First-principles data

rock-salt MgO, vacancy on the O sublattice, charge +1, spin 1/2, about Oh symmetry, nucleus: Mg with 5 O at 2.01 to 2.09 Å, with the most spin, mean of 6 alike by DD-PBE0 on HSE06 geometries → CQ(²⁵Mg) 5.94 MHz, Voronoi spin population of the atom 0.125 electrons
α-quartz SiO2 [P3_221], Mg substituting for Si adjacent to N substituting for O, charge 0, spin 1/2, about C1 symmetry, nucleus: Mg with 3 O at 1.84 to 2.30 Å and 1 N at 2.10 Å, part of the defect, 2.1 Å from the atom with the most spin by PBEsol on HSE06 geometries → CQ(²⁵Mg) -20.3 MHz, Voronoi spin population of the atom 0.001 electrons